Simulation summary

formula & symmetry & theory & volume [Å3/atom] \\
\hline
Ac1 Na1 Po2 & R-3m & HSE06 hybrid DFT & 39 \\